Calculated properties

| Compound | Symmetry | Functional | Result |
|---|---|---|---|
| AuNa$_{3}$O | Pm$\bar{3}$m, cubic | HSE06 | net magnetic moment μ 0.00 μB per atom |
| NaTi2N3 | Cmcm | r²SCAN, averaged at 300 K | avg. m$_{h}$* 0.19 m₀ |